First-principles data

Calculations on Ga2MoVZr2 (P-4m2) with DFT (PBEsol) yield a volume of 17 Å³/atom.
With DFT (PBEsol), we obtain for BiLaO4 (C2/c) a bulk modulus of 119 GPa.
Calculations on Cs2H2SeS (Pm) with HISS+SOC yield a calculated band gap of 4.2 eV.
With r2SCAN meta-GGA, we obtain for RuWTi2 (Fm-3m) an electron-phonon coupling constant λ of 0.450 and an electrons' mean free path at 300 K of 6.467 nm.
Calculations on magnesium germanium arsenide (MgGeAs2) (I-42d) with HSE06 hybrid DFT yield a calculated band gap of 1.5 eV.
Calculations on AlAuV4C2 (P-6m2) with r2SCAN meta-GGA yield a lattice constant a of 2.916 Å, a lattice constant c of 13.16 Å, a density of 7.741 g/cm³ and a mean distance to the nearest neighbour of 2.194 Å.
With HSE06 hybrid DFT, we obtain for In4N3As (Pmm2) a density of states within about 0.2 eV of the Fermi level of 0.074 states/eV per atom.
With r2SCAN meta-GGA, we obtain for Ba10CaLa (I4/mmm) (+1% biaxial strain in the (100) plane) a density of states within about 0.4 eV of the Fermi level of 1.473 states/eV per atom, an energy relative to the unstrained cell of 0.847 meV/atom and a mean in-plane stress, positive in tension of 0.211 GPa.
Calculations on strontium diazenide (SrN2) (C2/c) with HSE06 hybrid DFT yield a calculated band gap of 0.0 eV.
Calculations on In2Pt3Mg (P-3m1) with rMS-RPBEl yield a density of states within about 0.2 eV of the Fermi level of 0.364 states/eV per atom.
With optB88-vdW, we obtain for Cd3Mg3Se5Te (P3m1) (remark: doubtful: it includes the strain energy of another functional's geometry) an energy of formation of -0.9 eV/atom.
With r²SCAN+rVV10, we obtain for NiPtF6 (R-3) (+1.5% biaxial strain in the (10-10) plane, other dimensions held) a calculated band gap of 2.2 eV.
Calculations on Cu2Pt3Pd3 (Immm) with r2SCAN meta-GGA yield a mean distance from Pd to its 12 nearest neighbours of 2.739 Å.
Calculations on LaP2O4I (P4/mmm) with DFT (PBEsol) yield a density of states within about 0.2 eV of the Fermi level of 0.221 states/eV per atom.
With M06-SX, we obtain for rhombohedral BaBiO3 (R-3) a calculated band gap of 1.4 eV.
Calculations on Bi2La2O4SeS (Pm) with DFT-LDA yield a volume of 20 Å³/atom.
With GFN1-xTB (tight binding), we obtain for epsilon-dititanium nitride (+1.5% uniaxial strain along [110]) (remark: without LO-TO splitting) a top optical phonon of 370 cm-1.
Calculations on Al6N5P (P31m) (-1.2% biaxial strain in the (0001) plane) with DFT (PBEsol) (remark: without LO-TO splitting) yield a top optical phonon of 737 cm-1.
Calculations on Mn8CN (Fm-3m) with DFT (PBEsol) (remark: doubtful) yield a lowest optical phonon at the zone centre (negative if imaginary) of 82.30 cm⁻¹.
With SOGGA, we obtain for D03 WTa3 (remark: without LO-TO splitting) a top optical phonon of 187 cm-1.
Calculations on MgHfPd2 (Fm-3m) with HSE06 hybrid DFT (remark: without LO-TO splitting) yield a top optical phonon of 261 cm-1.
Calculations on Sn7Se2Te5 (C2/m) (+1.5% shear strain between [100] and [010]) with r2SCAN meta-GGA yield a mean distance to the nearest neighbour of 3.055 Å, a shortest distance from Se to its first shell of neighbours of 2.996 Å and a longest distance from Se to its first shell of neighbours of 3.213 Å.
With HISS, we obtain for nickel disilicide (NiSi2) (Fm-3m) (+0.75% biaxial strain in the (110) plane) (remark: without LO-TO splitting) a top optical phonon of 351 cm-1.
With DFT (PBEsol), we obtain for Nb2TiB4 (Immm) a lowest optical phonon at the zone centre (negative if imaginary) of 203.3 cm⁻¹, an electron-phonon coupling constant λ of 0.185 and an electrons' mean free path at 300 K of 21.16 nm.